Computed values

Task: estimate the optB88-vdW result for ReMoS2Te2 (Imm2).
Answer: density of states within about 0.4 eV of the Fermi level 0.436 states/eV per atom

Q: What does SCAN give for a neutral H interstitial in Ru (Fm-3m) (27-atom cell)?
A: The density of states within about 0.4 eV of the Fermi level is 0.925 states/eV per atom.

Task: estimate the PBEsol result for Ni4YB (P6/mmm).
Answer: density of states within about 0.4 eV of the Fermi level 0.561 states/eV per atom

Task: estimate the WC result for a zinc dopant on an aluminum site in Al2IrFe (Fm-3m) (x_Zn = 25%).
Answer: density of states within about 0.4 eV of the Fermi level 0.787 states/eV per atom, spin polarisation near the Fermi level -60.60 %, net spin moment of the cell 1.673 μB and largest spin moment on one atom 0.835 μB